DFT results

When HNMe2 adsorbed on Si(100)-(2×1), with one NH2 and one H on each dimer, and every NH2 on the same side of the row (coverage 0.85 per nm², intact) is calculated with HSE06-D3//r²SCAN+rVV10 (remark: not checked against measurements), the adsorption energy E_ads (negative = exothermic) is -0.53 eV.
When SiCl₄ adsorbed on bare α-quartz SiO₂(0001) with siloxane-bridge termination (molecular adsorption, coverage 0.70 nm⁻²) is calculated with RPBE-D3//r²SCAN+rVV10 (remark: not checked against measurements), the adsorption energy E_ads (negative = exothermic) is -0.36 eV.
When Ni(acac)2/Ni(111) (acac: acetylacetonate) is calculated with rev-vdW-DF2 (remark: this method missed its lab check), the E_ads (negative if bound) is -2.17 eV and the E_form using solid Ni and CH₄, H₂O and H₂ gases as references is 8.97 eV.
When atomic F adsorbed on bare hexagonal La2O3(0001) (coverage 0.83 per nm²) is calculated with RPBE-D3//r²SCAN+rVV10 (remark: not checked against measurements), the adsorption energy E_ads (negative = exothermic) is -2.78 eV and the ΔE_ads relative to ½ F₂(g) is -1.80 eV.
We ran RPBE-D3//r²SCAN+rVV10 on TiCp(OMe)3 adsorbed on hydroxylated α-Al2O3(0001), with 15.3 bridging OH per nm² (coverage 0.73 per nm², intact) (remark: not checked against measurements) and found that its adsorption energy E_ads (negative = exothermic) is -1.08 eV.
When PF₃ on Ni/Si-terminated NiSi(111) with 13.0 preadsorbed Si atoms per nm² (slab cell with a surface area of 1.54 nm²) is calculated with RPBE//rev-vdW-DF2 (remark: the same calculation in rev-vdW-DF2 missed its lab check on clean surfaces; the search may have missed a lower arrangement of the layer), the E_ads (negative if bound) is 0.26 eV.
When HCl on amorphous InGaZnO₄ with 6.9 OH/nm² (molecular adsorption, coverage 0.86 nm⁻²) is calculated with HSE06-D3//r²SCAN+rVV10 (remark: not checked against measurements; one small patch, and a learned potential made the glass; the surface is metastable, as it has a lower form; at best metastable, as a reacted form is lower in r2SCAN+rVV10), the adsorption energy E_ads (negative = exothermic) is -0.28 eV.
We ran RPBE-D3//r²SCAN+rVV10 on H₂S adsorbate on a substrate-free WS₂ monolayer (molecular adsorption, coverage 0.72 nm⁻²) (remark: not checked against measurements) and found that its adsorption energy E_ads (negative = exothermic) is -0.19 eV.
We ran optB88-vdW//rev-vdW-DF2 on Al(N(CH3)2)2(CH3) adsorbed on Al-terminated Al3Ti(110) (remark: the same calculation in rev-vdW-DF2 missed its lab check) and found that its E_ads (negative if bound) is -2.64 eV and its E_form using solid Al and CH₄, NH₃ and H₂ gases as references is 0.98 eV.
We ran r²SCAN+rVV10 on Al(OEt)3 adsorbed on bare Cu(111) (coverage 0.67 per nm², intact) (remark: this method missed its lab check; counts from the monomer, though the vapour can be largely dimers) and found that its adsorption energy E_ads (negative = exothermic) is -2.10 eV.
When acetylacetone (enol) adsorbed on bare rutile TiO2(110) (molecular adsorption, coverage 0.87 nm⁻²) is calculated with HSE06-D3//r²SCAN+rVV10 (remark: depends on the slab's thickness; at best metastable, as a reacted form is lower in r2SCAN+rVV10), the adsorption energy E_ads (negative = exothermic) is -1.70 eV.
When Ru(0001) with adsorbed cyclo-CH₂CH₂CH₂CH₂CH₂CH₂CHCH is calculated with r²SCAN+rVV10//rev-vdW-DF2 (remark: the same calculation in rev-vdW-DF2 missed its lab check), the E_ads (negative if bound) is -2.25 eV and the formation energy w.r.t. CH₄(g) + H₂(g) is 5.48 eV.
When adsorbed TiCl₄ on fluorinated bixbyite-phase Y₂O₃(111) with a bridging F density of 3.1 nm⁻² (molecular adsorption, coverage 0.52 nm⁻²) is calculated with rev-vdW-DF2//r²SCAN+rVV10 (remark: not checked against measurements; partly dissociated, with a bond stretched by over 18%; a bond of the surface opens), the adsorption energy E_ads (negative = exothermic) is -2.26 eV.
We ran HSE06-D3//r²SCAN+rVV10 on SiH2(NEt2)2 adsorbed on fluorinated monoclinic ZrO2(-111), with 18.0 F per nm² (molecular adsorption, coverage 0.75 nm⁻²) (remark: not checked against measurements; the surface is metastable, as it has a lower form; a bond of the surface opens) and found that its adsorption energy E_ads (negative = exothermic) is -1.27 eV.
We ran ωB97M-V//r²SCAN+rVV10 on iPrOH adsorbed on β-Si3N4(0001) with 6.0 NH2 and 6.0 NH per nm² (molecular adsorption, coverage 0.67 nm⁻²) (remark: not checked against measurements) and found that its adsorption energy E_ads (negative = exothermic) is -0.57 eV.
We ran rev-vdW-DF2 on SiH₃OCH₃ adsorbate on NbSi₂(101̄2), Si-terminated (remark: this method missed its lab check; some starts fell apart, so it may be short-lived) and found that its E_ads (negative if bound) is -1.18 eV and its formation energy referenced to gas-phase CH₄, H₂O, SiH₄ and H₂ is -0.70 eV.
We ran ωB97M-V//r²SCAN+rVV10 on SiMe3Cl adsorbed on a free monolayer of h-BN (coverage 0.74 per nm², intact) (remark: not checked against measurements) and found that its adsorption energy E_ads (negative = exothermic) is -0.41 eV.
When PhSH adsorbed on Mo(110), with half a layer of O in threefold hollows (2×1) (coverage 0.89 per nm², intact) is calculated with r²SCAN+rVV10 (remark: not checked against measurements), the adsorption energy E_ads (negative = exothermic) is -1.39 eV.
When CH3CH(CH3)NCCH2 adsorbed on Si-terminated CoSi2(111) is calculated with rev-vdW-DF2 (remark: this method missed its lab check), the E_ads (negative if bound) is -2.45 eV and the ΔE_f (vs. CH₄(g), NH₃(g), H₂(g)) is 3.71 eV.
We ran r²SCAN+rVV10//rev-vdW-DF2 on SiH4 adsorbed on Si-terminated C54-TiSi2(111) precovered with 8.8 Si per nm² (1.36 nm² cell) (remark: the same calculation in rev-vdW-DF2 missed its lab check on clean surfaces) and found that its E_ads (negative if bound) is -0.21 eV.
When InCl₃ on amorphous HfO₂ with 6.7 OH/nm² (molecular adsorption, coverage 0.84 nm⁻²) is calculated with HSE06-D3//r²SCAN+rVV10 (remark: not checked against measurements; one small patch, and a learned potential made the glass; counts from the monomer, though the vapour can be largely dimers), the adsorption energy E_ads (negative = exothermic) is -2.48 eV.
We ran r²SCAN+rVV10 on SiHCl₃ on hydroxylated wurtzite ZnO (101̄0) with 3.0 on-top OH, 3.0 bridging OH and 3.0 co-adsorbed H₂O molecules per nm² (molecular adsorption, coverage 0.75 nm⁻²) (remark: not checked against measurements; at best metastable, as a reacted form is lower in r2SCAN+rVV10; a bond of the surface opens) and found that its adsorption energy E_ads (negative = exothermic) is -1.13 eV.
When SiH₃N(C(CH₃)(NCH₃))(CH₃) adsorbed on the Si-terminated (111) surface of NiSi₂ is calculated with optB88-vdW//rev-vdW-DF2 (remark: the same calculation in rev-vdW-DF2 missed its lab check), the E_ads (negative if bound) is -1.17 eV and the formation energy referenced to gas-phase CH₄, NH₃, SiH₄ and H₂ is 3.01 eV.
We ran r²SCAN+rVV10 on PH₃/diamond(100)-(2×1) with one H on every dimer atom (molecular adsorption, coverage 0.99 nm⁻²) (remark: not checked against measurements) and found that its adsorption energy E_ads (negative = exothermic) is -0.17 eV.